TaNi4Ga (C2/m), (100) surface, 8.5 Å film by vdW-DF2 => work function 4.95 eV
HfMn6Sn6 (P6/mmm), (10-11) surface, 4.1 Å film by DFT-PBEsol => work function 4.51 eV
RuCeAsO (101) (P4/nmm, #129), 3.6-Å-thick slab by PBEsol+SOC => work function 4.10 eV
MnS2 (R-3m, #166), 2D sheet, layer count 2 by rVV10 => work function 5.89 eV